| compound | case | method | remark | result |
|---|---|---|---|---|
| fluorinated monoclinic HfO2(-111), with 18.3 F per nm² | surface O atom (bonded to 2 Hf; 3.6 Å below the adsorbate-free surface's top heavy atom) beside intact adsorbed SiH(NMe2)3, coverage 0.76 per nm² | r2SCAN ΔSCF on r2SCAN+rVV10 geometries | its lab check passed, but had no case like this; the surface is metastable, as it has a lower form; a bond of the surface opens | E_B(O 1s) (adsorbate-free surface E_vac = 0, calibrated to one experimental line) 536.83 eV; XPS chemical shift of O 1s from the substrate component -1.01 eV; initial-state part of BE(O 1s) − BE(substrate O 1s) -0.88 eV; final-state contribution to the O 1s core-level shift relative to the substrate peak -0.13 eV |
| α-cristobalite SiO2(101) with 4.9 single silanols per nm² | band of the O-H stretch of weakly hydrogen-bonded OH bonded to Si (the lower in wavenumber of 2 such; one mode per cell) at the reacting site after the step O-SiMe3* + ZnEt2 → O-ZnEt* + SiMe3Et (earlier: SiMe3(NMe2) binds at O-H and loses NMe2 as HNMe2), 1.6 nm² cell | r2SCAN+rVV10 | not checked against measurements; the product may have lower forms | out-of-plane IR intensity per cell 0.1 km/mol |